Calculated properties

According to r2SCAN, Pb₃Sn₃S₄Se₂ in P3m1 (+1% uniaxial strain along [0001]) has an avg. transverse strain εT of -0.337 %.
According to PBEsol, MgSe₂ in C2/m has a minimum optical phonon frequency ω_min at the Γ point (imaginary modes negative) of 105.3 cm-1.
At the r2SCAN level, VGe2 in Fddd shows a DOS near EF (about ±0.2 eV) of 0.629 states/eV per atom.
At the r2SCAN level, YB₂ in I4/mmm (on the lattice of YC2) shows a DOS near EF (about ±0.2 eV) of 0.436 states/eV per atom and a mean magnitude of the group velocity on the Fermi surface of 6.371 10⁵ m/s.